Calculated properties

At the HSE06-D3(BJ)//r2SCAN+rVV10 level, the reaction N-SiH(NMe2)2* + NH3 + NH3 → N-SiH(NH2)(NMe2)* + HNMe2 + NH3 (co-reactant's ligand exchange; following N-H* + SiH(NMe2)3 → N-SiH(NMe2)2* + HNMe2; the grafted Si is bonded to one NH of the surface) on β-Si3N4(0001) slab with 6.0 NH2 and 6.0 NH surface sites per nm² (periodic cell with a 1.50 nm² cross section) shows a lowest unoccupied orbital energy of the slab on the vacuum scale after the step, once any gaseous product has left of -0.94 eV. According to r2SCAN+rVV10, the etch step (*O)3SiF + HF(g) + H2O(g) → (*O)2SiF2 + *OH + H2O(g) (HF breaking the Si-O back bond, with H2O as the proton's relay) on a-SiO2 with 4.1 F atoms/nm² (fourfold-coordinated Si, initially 1.56 Å from F and 1.61/1.62/1.64 Å from its O neighbors, 1.64 Å bond dissociates, 1.45 nm² simulation cell) (remark: one edge is a state of the slab's back; one patch of a glass that a learned potential made; one site of one small amorphous model; the surface is metastable, as it has a lower form) has a lowest unoccupied orbital energy ε_LUMO of the slab relative to E_vac (post-step, any volatile product removed) of -2.38 eV. At the r2SCAN+rVV10 level, the reaction F* + H* → HF(g) (recombinative desorption) at neighbouring atoms of two dimers in one row (Si-F and Ge-H) on otherwise clean silicon(001) with the 2×1 reconstruction (periodic cell with a 2.36 nm² cross section) (remark: its k-points omit Γ, so the gap may be too wide; the reference surface relaxed to a lower form) shows a lowest unoccupied orbital energy of the slab on the vacuum scale after the step, once any gaseous product has left of -4.75 eV. At the HSE06-D3(BJ)//r2SCAN+rVV10 level, the reaction O-H* + TiF4 → O-TiF3* + HF (first ligand exchange) on hydroxylated monoclinic HfO2(-111), with 2.3 terminal OH and 2.3 bridging OH per nm² (1.31 nm² cell) shows a lowest unoccupied orbital energy of the slab on the vacuum scale after the step, once any gaseous product has left of -3.06 eV.